DFT results

Compound	Space group	Case	Method	Remark	Substitution energy [eV]
CaRh2	Fd-3m	rhodium-site nickel, 1 in every 16 substituted	PBE	-	0.11
δ-MoN	P63mc	W substituting for Mo (site 2 of 2), 1 in 16	PBE	-	0.43
W2S3Se	P3m1	tungsten-site chromium (next to 6 S), 1 in every 8 substituted	MACE-MPA-0+D3(BJ) (machine-learned potential)	-	1.20
C15 HfV2	Fd-3m	W substituting for V, 1 in 16	PBE	-	-0.52
SnPtS2Se2	P3m1	sulfur-site tellurium (next to 3 Pt), 1 in every 8 substituted	PET-OMat-S+D3(BJ) (machine-learned potential)	-	0.16
Ge3Si3N8	R-3m	silicon-site aluminum (6-fold site), 1 in every 6 substituted	PET-OMat-S (machine-learned potential)	-	0.63
W5Ge4Si6	P1	Sb substituting for Ge (site 4 of 4), 1 in 8	PET-OMAD-S (machine-learned potential)	-	1.53
CaMnF4	I4/mcm	In substituting for Ca, 1 in 4	revPBE	doubtful: it includes the strain energy of another functional's geometry	6.24
MoSiC2	P63mc	Ga substituting for Si, 1 in 8	PET-OMat-S (machine-learned potential)	-	1.37
CoPt2NiSi4	Pm	Cu substituting for Ni, 1 in 4	PBEsol	-	1.33
wurtzite InN	-	indium-site gallium, 1 in every 18 substituted	r2SCAN	-	-0.79
ilmenite-type LiNbO3	R-3	lithium-site lead, 1 in every 8 substituted	MACE-MPA-0 (machine-learned potential)	-	2.74
PtSSe	P3m1	Al substituting for Pt (next to 6 Se), 1 in 8	r2SCAN	doubtful: it includes the strain energy of another functional's geometry	-0.67
Cd4ZnTe5	Cm	Br substituting for Te (site 5 of 5), 1 in 15	PBEsol	-	0.34
TaNbAl6	C2/m	Sn substituting for Al (next to 8 Al, 3 Nb and 1 Ta), 1 in 18	PET-OMat-S (machine-learned potential)	-	1.10
Hf2SnSiO8	I-4m2	silicon-site boron, 1 in every 4 substituted	PBE	doubtful	3.72
HfSi5N8	Pm	silicon-site bismuth (site 5 of 5), 1 in every 15 substituted	PET-OMat-S (machine-learned potential)	-	7.05
Th2Ga	I4/mcm	gallium-site silicon, 1 in every 8 substituted	PBEsol	-	-0.48
BC8 C	-	substitutional boron dopant, 1 in every 32 substituted	PBEsol	-	1.38
SnSiO4	P21	oxygen-site phosphorus (site 7 of 8), 1 in every 16 substituted	PBE	-	4.58
Ba3ZrHf2O9	P4/mmm	Bi substituting for Hf, 1 in 4	r2SCAN	-	9.05
antifluorite Mg2Si	-	magnesium-site aluminum, 1 in every 32 substituted	MACE-MPA-0 (machine-learned potential)	-	0.41
TiMoS4	P-6m2	sulfur-site phosphorus (next to 3 Mo), 1 in every 16 substituted	PBE+D3(BJ)	-	1.71
Mo3CP2	R32	carbon-site boron, 1 in every 4 substituted	r2SCAN	-	-0.90
rutile-type SiO2	-	silicon-site germanium, 1 in every 8 substituted	PBE+D3(BJ)	doubtful: it includes the strain energy of another functional's geometry	3.78
CrB-type NbB	-	boron-site nitrogen, 1 in every 14 substituted	PET-MAD-S 1.6 (machine-learned potential)	-	1.45
Ge2Si3	P-1	germanium-site antimony (next to 2 Ge and 2 Si), 1 in every 16 substituted	LDA	doubtful: it includes the strain energy of another functional's geometry	0.87
TaNbN	P31m	nitrogen-site carbon (site 2 of 2), 1 in every 9 substituted	MACE-MPA-0 (machine-learned potential)	-	1.14
Chevrel-phase Mo6TlSe8	-	selenium-site sulfur (3-fold site), 1 in every 16 substituted	PBEsol	-	-0.50
cuprostibite (Cu2Sb)	-	copper-site silver (12-fold site), -1.5% biaxial strain in the (001) plane, 1/16 doping	r2SCAN+rVV10	doubtful: it includes the strain energy of another functional's geometry	0.53
PbF2	R-3m	fluorine-site oxygen, -3% biaxial strain in the (111) plane, 1/16 doping	LDA	doubtful: it includes the strain energy of another functional's geometry	3.45
In3Al2As5	R3m	indium-site magnesium (site 2 of 3), 1 in every 12 substituted	r2SCAN+rVV10	doubtful: it includes the strain energy of another functional's geometry	0.02